Simulation summary

When a bilayer of GaSe-type GaInS2 (S-In-Ga-S from the bottom) on SnS2 midway between AbC AccA and AbC BaaB stacking (stacking listed bottom to top, anions in uppercase, layers strained to a common in-plane lattice constant) is calculated with rev-vdW-DF2 (remark: not checked against measurements), the energy relative to AbC AccA stacking is 19.12 meV per unit cell, the interlayer spacing between the facing atomic planes is 3.112 Å and the electrostatic potential step (vacuum above minus below) is 380.5 mV.

When the P_Ge-Sb_Ge associate in Ge (N↑ − N↓ equivalent to 1 μB at q = +1 and 0 μB at q = 0) is calculated with HISS (remark: one charge is never the lowest (negative U); it has rearranged away from the named sites; the pair isn't bound at some charges), the mass-weighted displacement ΔQ between the charge states (+1/0) is 5.68 amu^½ Å and the largest displacement of an atom between the charge states (+1/0) is 0.84 Å.

We ran DD-PBE0 on HSE06 geometries on the O_N-H_i associate in cubic BN (charge +1, spin 1/2, about C3v symmetry, nucleus: N with 4 B at 1.54 to 1.57 Å, 4.54 Å from the atom with the most spin, mean of 3 alike) (remark: this charge is never the stable one) and found that its isotropic ¹⁴N hyperfine coupling a is 3.52 MHz, its axial ¹⁴N hyperfine coupling b (A∥ = a + 2b) is 0.49 MHz, its quadrupole coupling eQVzz/h of ¹⁴N is -0.18 MHz and its net spin on the atom (in its Voronoi cell) is 0.008 electrons.

When a Zn atom (bonded to 4 O and 1 H; to 4 O without the defect; 1.79 Å from the defect) at interstitial H (charge -1; as H on metal; nearest metals Zn at 1.6 Å, Zn at 1.8 Å, Zn at 2.5 Å, In at 2.9 Å and Zn at 3.3 Å) in amorphous In-Zn oxide (In:Zn = 1:2) is calculated with HSE06 on r²SCAN geometries (remark: such values missed their lab check; a learned potential made the glass; usually not the lowest form at this charge), the quadrupole coupling C_Q of ⁶⁷Zn is 20.1 MHz.

When the gas-phase dissociation BMe2(NC4H8)⁺ → BMe2⁺ + NC4H8 (ligand: pyrrolidino) is calculated with ωB97M-V//ωB97X-D3(BJ) (remark: not checked against measurements), the dissociation energy at 0 K is 3.06 eV.

We ran rev-vdW-DF2//r²SCAN+rVV10 on the etch step (*O)2SiF2 + HF(g) + NH3(g) → (*O)SiF3 + *OH + NH3(g) (HF breaking the Si-O back bond, with NH3 as the proton's relay) on hydroxylated low-quartz SiO2(0001) with 9.7 geminal Si-OH per nm² (lateral cell area of 1.44 nm²) (remark: not checked against measurements; a better way to the gas may need less) and found that its desorption energy of the gaseous product is 0.56 eV.

When the band of the symmetric Sn-H stretch of SnH3 bonded to Si (one mode per cell) at the reacting site after the step SnH4(g) → SnH3* + H* (at two bonded surface atoms (bare Si and bare Si)) on otherwise H-terminated Si(110) (lateral cell size 1.3 nm²) is calculated with DFT (PBEsol) (remark: the product may have lower forms), the mean length of the stretching bonds is 1.720 Å.

When the Al_Y defect in cubic Y2O3 (charge +1, spin 1/2, on the Y site with 6 O at a mean 2.28 Å, about C1 symmetry, nucleus: O with 3 Y at 2.23 to 2.34 Å, with the most spin) is calculated with PBEsol on HSE06 geometries, the isotropic ¹⁷O hyperfine coupling a is -20.4 MHz, the axial ¹⁷O hyperfine coupling b (A∥ = a + 2b) is -81.9 MHz, the quadrupole coupling eQVzz/h of ¹⁷O is -9.24 MHz and the net spin on the atom (in its Voronoi cell) is 0.558 electrons.